With DD-PBE0 on HSE06 geometries, we obtain for the Lu_Hf-Ta_Hf associate in monoclinic hafnium oxide (charge -1, spin 1/2, about C1 symmetry, nucleus: Hf with 7 O at 2.01 to 2.27 Å, 3.39 Å from the atom with the most spin) a Voronoi atomic spin population ρ of 0.010 electrons.
Calculations on the gas-phase abstraction Pt(CH3)3Cp + F → Pt(CH2)(CH3)2Cp + HF with PBE0-D3(BJ)//ωB97X-D3(BJ) (remark: the same calculation in ωB97M-V missed its lab check on transition metals' reaction enthalpies) yield a H(products) − H(reactants) at 298 K of -146.2 kJ/mol.
With r2SCAN+rVV10, we obtain for (Hf, C)-codoped Al0.67Sc0.33N in the layered hexagonal structure (buckling fixed at zero, 8.33% cation and 8.33% anion substitution, respectively) (0 GPa, Al28Sc16Hf4C4N44 quasirandom supercell, single configuration) (remark: not checked against measurements) an a-axis length of 3.469 angstrom and a c-axis length of 4.380 angstrom.
With r2SCAN meta-GGA, we obtain for H_i in a-In-Al-Zn-O (In:Al:Zn = 3:1:2) (defect charge +1, OH group bound through O to Al, Zn and In at 1.97, 2.05 and 2.25 Å, respectively, next-nearest O at 1.56 Å from H) (remark: a learned potential made the glass; this method's wavenumbers just missed their lab check) a harmonic ν(O-H) of 2804 cm-1, a r(O–H) of 1.009 angstrom and a Bader charge on H of 0.63 e.
With HSE06-D3(BJ)//r2SCAN+rVV10 with a CCSD(T) cluster correction, we obtain for the reaction O-H* + O-SnI3* → (O)2SnI2* + HI (later ligand exchange; following O-H* + SnI4 → O-SnI3* + HI; the grafted Sn is bonded to one O of the surface) on a-SiO2 surface with an areal OH density of 4.1 × 10¹⁴ cm⁻² (1.45 nm² supercell) (remark: r2SCAN+rVV10 missed its lab check on barriers; one patch of a glass that a learned potential made) an activation energy of 1.67 eV and a ΔE‡_rev (adsorbed products → TS) of 0.63 eV.
Calculations on an In atom (bonded to 4 O at 2.04 to 2.08 Å) in amorphous In-Ga-Zn-O (In:Ga:Zn = 3:2:1) (quenched sample no. 7, free of defects) with r2SCAN meta-GGA (remark: such values missed their lab check, which had only other elements; a learned potential made the glass) yield a ¹¹⁵In NQCC (C_Q) of -154 MHz and an asymmetry η_Q of the quadrupole coupling tensor of 0.18.
Calculations on W substituting for Si at the (114)[1-10] symmetric tilt grain boundary in C11b MoSi2 (one solute atom per 0.81 nm²) with RPBE (remark: not checked against measurements) yield a min E_seg vs. substitutional solute in bulk MoSi2 (E_seg < 0: segregation favored) of -2.71 eV.
With harmonic transition-state theory on RPBE//rev-vdW-DF2, we obtain for CH3CH(CH3)NCCH3* → CH3CH(CH3)NCCH2* + H*, Al/Cu-terminated η2-CuAl(001), axes b < c < a a log10 of the rate constant of the forward reaction in s⁻¹ at 200 °C of 0.4, a log10 of the rate constant of the forward reaction in s⁻¹ at 300 °C of 2.5, a log10 of the rate constant of the forward reaction in s⁻¹ at 400 °C of 3.9 and a common logarithm of the rate constant of the back reaction in s⁻¹ per site, at 300 °C and unit coverages of 4.9.
With rev-vdW-DF2, we obtain for the dissociation step *HCOOH → *HCO + *OH on I/Mo(321) with 5.4 I atoms per nm² already on the surface (surface cell area 1.11 nm²) (remark: this method missed its lab check on clean surfaces' barriers; the layer rearranges into a higher form than its reference, and a lower one may exist) a reaction barrier measured from the adsorbed reactant of 0.38 eV, an E_a,rev (from separately adsorbed products) of 1.91 eV and an E_TS(covered) − E_TS(clean), both relative to the gas phase of 1.38 eV.
Calculations on the point defect Ti_Y in cubic yttrium oxide (6-fold O-coordinated Y site, mean distance 2.28 Å, total magnetic moment 1 μB for q = 0 and 2 μB for q = -1) with r2SCAN meta-GGA yield a generalised configuration coordinate offset ΔQ between the 0 and -1 charge states of 1.51 amu^½ Å and a maximum displacement of any atom between the q = 0 and q = -1 geometries of 0.15 angstrom.
Calculations on a freestanding 1.22 nm thick membrane with (101) surface orientation, made of zirconium trialuminide (Al3Zr) [I4/mmm] (D0_23, 25 layers, both faces aluminum-terminated, cutting plane 0.49 Å above the next aluminum layer) with r2SCAN meta-GGA (remark: this method missed its lab check on elements' work functions) yield a workfunction ϕ of 4.70 eV.
Calculations on the reaction Pt(CH3)2(CO)2* → Pt(CH3)2(CO)* + CO* on Si-terminated PtSi(011) (axes b < a < c) precovered with 3.8 CH3 per nm² (1.58 nm² cell) with r2SCAN+rVV10//rev-vdW-DF2 (remark: the same calculation in rev-vdW-DF2 missed its lab check on clean surfaces' barriers) yield a reaction barrier measured from the adsorbed reactant of 0.20 eV, a saddle-point energy with respect to the gaseous reactant of -1.34 eV and an E_TS(covered) − E_TS(clean), both relative to the gas phase of -0.10 eV.